Crystal; Space group; Case; Functional; Remark; Energy change of the overall reaction per etched atom [eV]
bulk SnF4 crystal; I4/mmm; etch reaction SnF4(s) + 4 C2H6(g) → Sn(C2H5)4(g) + 4 HF(g); r²SCAN+rVV10; -; 5.62
β-ZrF4(100) with one added ZrF4 unit; -; reaction Zr* + 4 F* + 3 SiH4(g) → ZrH3F(g) + 3 SiH3F(g) at the added Zr atom (originally bonded to 6 F), surface unit cell of 1.54 nm²; RPBE//r²SCAN+rVV10; r2SCAN+rVV10 missed its lab check on which materials etch; 3.56
AlF3/α-AlF3(01-12) with one AlF3 unit added; -; reaction Al* + 3 F* + iPrOH(g) → AlF2(OiPr)(g) + HF(g) at the added Al atom (originally bonded to 5 F), surface unit cell of 1.92 nm²; ωB97M-V//r²SCAN+rVV10; r2SCAN+rVV10 missed its lab check on which materials etch; 3.76
bulk ScF3 crystal; Pm-3m; etch reaction ScF3(s) + 3 Hacnac(g) → Sc(acnac)3(g) + 3 HF(g) (acnac = 4-iminopent-2-en-2-olate); ωB97M-V//r²SCAN+rVV10; only r2SCAN+rVV10 has a lab check's verdict; 3.26